Calculated properties

* BaPdSiGe2 (I4mm): LAK (remark: doubtful: it includes the strain energy of another functional's geometry) E_form -0.4 eV/atom
* AlGa2In2P5 (R3m): DFT-HSE06 (remark: doubtful: it includes the strain energy of another functional's geometry) E_form -0.4 eV/atom